Calculated properties

- NiAu5In4 (space group P-1), Ag substituting for In (next to 4 Au and 2 Ni), 1 in 12: DFT-r2SCAN cell length a 4.008 Å, b-axis length 5.421 Å, cell parameter along the c axis 9.679 Å, ⟨d⟩ from the doped site to its 6 NNs 2.805 Å, change in average atomic volume -0.054 %
- In₂HfSiO₇ (space group Cm, monoclinic): DFT-r2SCAN cell length a 6.610 Å, b-axis length 8.806 Å, cell parameter along the c axis 5.212 Å
- manganese monoselenide (space group P4/nmm, tetragonal), Cl_Se defect, 1-in-16 replacement: r²SCAN+rVV10 cell length a 4.205 Å, cell parameter along the c axis 5.203 Å, ⟨d⟩ from the doped site to its 4 NNs 2.552 Å, change in average atomic volume -1.148 %
- MoRu5 (space group Amm2), Nb substituting for Mo, 1 in 6: DFT-r2SCAN cell length a 4.308 Å, b-axis length 2.730 Å, cell parameter along the c axis 14.17 Å, ⟨d⟩ from the doped site to its 12 NNs 2.731 Å, change in average atomic volume 0.451 %